Computed values

[RPBE on r2SCAN geometries] titanium trialuminide (space group I4/mmm, #139), Au solute, rich limits from the elemental reference phases or the onset of spontaneous vacancy formation, neglecting secondary compound phases (remark: the same calculation in r2SCAN missed its lab check; this route is in doubt): equilibrium activation energy of diffusion by Al vacancies, from its most stable site (Ti-rich) = 2.68 eV, equilibrium activation energy of diffusion by Al vacancies, from its most stable site (Al-rich) = 3.37 eV
[PBEsol on r2SCAN geometries] Al3Sc (space group Pm-3m), dissolved Ge, rich limits set by the pure elements or spontaneous vacancies, ignoring other compounds (remark: the same calculation in r2SCAN missed its lab check): equilibrium activation energy of diffusion by Al vacancies, from its most stable site (Al-rich) = 2.47 eV, equilibrium activation energy of diffusion by Al vacancies, from its most stable site (Sc-rich) = 1.84 eV
[optB86b-vdW on r2SCAN geometries] ruthenium aluminide (space group Pm-3m, #221), Pd solute, rich limits from the elemental reference phases or the onset of spontaneous vacancy formation, neglecting secondary compound phases (remark: the same calculation in r2SCAN missed its lab check; this route is in doubt): equilibrium activation energy of diffusion by Al vacancies, from its most stable site (Ru-rich) = 7.10 eV, equilibrium activation energy of diffusion by Al vacancies, from its most stable site (Al-rich) = 10.87 eV